First-principles data

- Mn at the Σ5 (001) twist grain boundary in bcc Mo, substituting for Mo, 1.01 solute atoms per nm²: PBEsol + Landauer transport (remark: the same calculation in r2SCAN missed its lab check on pure metals' clean boundaries; what a magnetic solute adds depends strongly on the functional; the functionals differ on the solute's moment; may not be converged) specific resistance of one spin channel alone (spin up) 2.17 fΩ m², specific resistance of one spin channel alone (spin down) 2.15 fΩ m²